When Cu3Au-type InPt₃ is calculated with optB88-vdW, the DOS within ~0.4 eV of EF is 0.713 states/eV per atom.
When substitutional zinc on the gallium site (Zn_Ga) (next to 4 As) in Ga₅As₄Sb (I4̄) (on 1 of 20 sublattice sites) is calculated with DFT-HSE06 (remark: doubtful), the substitution energy E_sub is 0.9 eV.
When Zn substituting for Cd (site 7 of 8) in Cd8SSe7 (P3m1) (1 in 24) is calculated with DFT-r2SCAN, the substitution energy E_sub is -0.1 eV.
We ran DFT-r2SCAN on HfFe4Ni (F-43m) and found that its volume per atom is 13 A^3/atom.
When SnSi₃Ge₂C₂ (Pm) is calculated with DFT-PBEsol, the volume per atom is 16 A^3/atom.
We ran PBEsol+D3(BJ) on substitutional fluorine on the oxygen site (F_O) (3-fold site) in AlLiSi₂O₆ (C222) (on 1 of 18 sublattice sites) and found that its theoretical maximum bandgap in the neighbourhood of the Fermi energy is 4.597 eV and its theoretical ε(lowest unoccupied) − ε(highest occupied) is 0.000 eV.
When K substituting for Na in NaHf2N3 (P-3m1) (1 in 4) is calculated with DFT-PBEsol, the substitution energy E_sub is 0.7 eV.
We ran v2-sregTM on the (110) surface of LaSc2In3 (P4/mmm) (10.2 Å film) and found that its work function φ is 3.5 eV.
We ran HSE12s on Al₂CoTeO₈ (Cmmm) and found that its net spin moment is 0.1 μB per atom.
We ran DFT-PBEsol on Al₄RuSc₅ (P4/mmm) (remark: without LO-TO splitting) and found that its highest phonon wavenumber at q = 0 (without LO–TO splitting) is 323 cm-1.
We ran DFT-r2SCAN on Mo₄Ti (R3̄m) and found that its formation enthalpy is -0.1 eV/atom.
When a (101)-oriented Ga₃VNb₄ surface (I4/mcm) (film 11.1 angstroms in thickness) is calculated with DFT-HSE06 (remark: doubtful: it includes the strain energy of another functional's geometry), the E_surf is 2.4 J m⁻².
We ran DFT-r2SCAN on IrTiSc (P31m) and found that its cell parameter a is 6.552 angstrom and its c lattice constant is 4.378 angstrom.
We ran DFT-r2SCAN on a (001)-oriented CoRh₄ surface (C2/m) (film 11.2 angstroms in thickness) and found that its E_surf is 2.4 J m⁻².
When substitutional iridium on the niobium site (Ir_Nb) (6-fold site) in hexagonal perovskite Nb₄Ba₅O₁₅ (on 1 of 4 sublattice sites) is calculated with DFT-r2SCAN, the cell parameter a is 5.779 angstrom, the c lattice constant is 11.80 angstrom, the avg. dopant–NN distance (6 neighbors) is 1.987 angstrom and the ΔV/V (per-atom volumes) is -1.249 %.
We ran optB88-vdW on Ir₄Sr₃Ba (Pm) (remark: doubtful: it includes the strain energy of another functional's geometry) and found that its alloy formation enthalpy from the Pnma parent compounds BaIr and SrIr is 4.737 meV per atom.
We ran DFT-HSE06 on the neutral sulfur vacancy (V_S) (site 2 of 4) in Zn₂SSe (Pm) (periodic cell with 32 atoms) and found that its theoretical maximum bandgap in the neighbourhood of the Fermi energy is 1.997 eV and its theoretical ε(lowest unoccupied) − ε(highest occupied) is 1.997 eV.
We ran DFT-PBEsol on a (100)-oriented BiAu₂Y₂ surface (P4/mbm) (film 11.8 angstroms in thickness) and found that its work function φ is 3.6 eV.
When InGa4P4As (R3m) is calculated with DFT-r2SCAN, the formation enthalpy is -0.5 eV/atom.
When substitutional gallium on the palladium site (Ga_Pd) in Pd₂B (Pnnm) (on 1 of 16 sublattice sites) is calculated with DFT-r2SCAN, the DOS within ~0.4 eV of EF is 0.230 states/eV per atom.
We ran DFT-PBEsol on a (010)-oriented Sn₂CaSe₃ surface (C2/m) (film 12.7 angstroms in thickness) and found that its theoretical minimum direct band gap is 0.494 eV.
When the neutral zinc vacancy (V_Zn) (site 3 of 3) in Zn₄AgLa₂Ge₃ (P4̄m2) (periodic cell with 30 atoms) is calculated with DFT-r2SCAN, the DOS within ~0.4 eV of EF is 0.335 states/eV per atom.
When RuSc₂Mg₃ (P4/mmm) is calculated with DFT-r2SCAN, the cell parameter a is 3.245 angstrom and the c lattice constant is 11.91 angstrom.
When a sheet of Mo2SSe3 (Pmc21) (2 layers) is calculated with HISS, the theoretical minimum direct band gap is 1.778 eV.
When the neutral palladium vacancy (V_Pd) (site 1 of 7) in Pd₁₃Pt₃ (Amm2) (Pd-rich limit, 32-atom supercell) is calculated with MACE-MPA-0 (machine-learned potential), the formation energy E_f is 1.3 eV.
When Ca₂PoTe (P4/mmm) is calculated with DFT-r2SCAN, the volume per atom is 34 A^3/atom.
We ran PET-OMAD-S (machine-learned potential) on Ti₂PdGe₂ (P4/mbm) and found that its volume per atom is 15 A^3/atom.
We ran DFT-r2SCAN on a neutral Cu interstitial in RbK5As2 (P3m1) (24-atom cell) and found that its largest host-atom relaxation distance is 1.896 angstrom.
When a (100)-oriented PtCoFe₂ surface (I4̄m2) (film 7.2 angstroms in thickness) is calculated with DFT-PBEsol, the work function φ is 4.7 eV.
When substitutional chlorine on the sulfur site (Cl_S) (site 2 of 3) in Sn₂Hf₃S₃Se₇ (P3m1) (on 1 of 9 sublattice sites) is calculated with rVV10, the substitution energy E_sub is 0.0 eV.
When substitutional sulfur on the selenium site (S_Se) (site 1 of 4) in 4Ha-TaSe₂ (on 1 of 24 sublattice sites) is calculated with r2SCAN+D3(BJ), the substitution energy E_sub is -0.5 eV.
We ran DFT-r2SCAN on Cu₂AuPdLu₄ (Pm) and found that its volume per atom is 21 A^3/atom.